Calculated properties

When RuO4 adsorbed on chlorinated rutile TiO2(110), with 2.6 terminal Cl and 2.6 bridging Cl per nm² (coverage 0.87 per nm², intact) is calculated with ωB97M-V//r²SCAN+rVV10 (remark: not checked against measurements; depends on the slab's thickness), the adsorption energy, defined as E(adsorbate/surface) − E(surface) − E(free adsorbate) is -1.07 eV. When SiMe3(NHSiMe3) adsorbed on bare wurtzite ZnO(10-10) (molecularly adsorbed at 0.54 per nm²) is calculated with rev-vdW-DF2//r²SCAN+rVV10 (remark: not checked against measurements; at best metastable, as a reacted form is lower in r2SCAN+rVV10), the adsorption energy, defined as E(adsorbate/surface) − E(surface) − E(free adsorbate) is -1.41 eV. We ran rev-vdW-DF2 on TaCp(CO)4 adsorbed on N-terminated ε-TaN(10-11) (remark: this method missed its lab check) and found that its energy of adsorption (negative = exothermic) is -3.77 eV and its E_form using solid Ta and CH₄, H₂O and H₂ gases as references is 9.21 eV. When EtOH adsorbed on InP(100)-(2×2), ending in P dimers with one H each (molecularly adsorbed at 0.72 per nm²) is calculated with r²SCAN+rVV10 (remark: not checked against measurements), the adsorption energy, defined as E(adsorbate/surface) − E(surface) − E(free adsorbate) is -0.58 eV.